Computed values

DFT (r2SCAN) run on a-InGaZnO (In:Ga:Zn = 1:1:2), Ga atom (bonded to 4 O at 1.82 to 1.87 Å), pristine, quenched model 7 (remark: such values missed their lab check; a learned potential made the glass) finished: NQCC C_Q for Ga-71 = -7.1 MHz, ηQ = 0.80
DD-r²SCAN run on elemental silicon (Si), Zn–Co defect pair (Zn_Si–Co_i), N↑ − N↓ equivalent to 1 μB at q = 0 and 2 μB at q = -1 (remark: the spin is unsure) finished: (−1/0) defect level above the top of the valence band = 0.37 eV, (−1/0) defect level below the bottom of the conduction band = 0.78 eV